DFT results

At the DD-RSH-CAM level, nickel incorporated on the boron sublattice in BaBOF₃ (P2₁/c, monoclinic) (1/8 substitution) (remark: doubtful) shows a computed largest spacing between adjacent energy levels near the Fermi level of 8.287 eV.

At the TASK level, Rb₂BaSn₂Se₄ (C2/m, monoclinic) (remark: doubtful) shows a mh* (harmonic average over directions) of 0.913 m_0.

According to r2SCAN, the neutral tin self-interstitial in Sr₂Pd₃InSn₄ (P4̄m2, tetragonal) (30-atom host supercell, chemical potentials taken from the elemental phases) (remark: doubtful) has an E_f of 1.13 eV.

At the r2SCAN+rVV10 level, a (100)-oriented ZrNiCuSi₂ surface (I4̄m2, tetragonal) (thickness t = 7.4 Å) shows a near-Fermi-level density of states (DOS, window half-width ≈ 0.2 eV) of 0.578 states/eV per atom.